{"formula": "RhIr₃La₂Ge₄", "sg": "P4̄m2, no. 115", "case": "neutral Ge vacancy (site 1 of 3), 30-site supercell", "xc": "r2SCAN", "density of states N(E) averaged over approximately E_F ± 0.4 eV [states/eV per atom]": 0.553}
{"formula": "Ir₃Sc₃BGe₂", "sg": "P31m, no. 157", "xc": "PBEsol", "density of states N(E) averaged over approximately E_F ± 0.4 eV [states/eV per atom]": 0.306}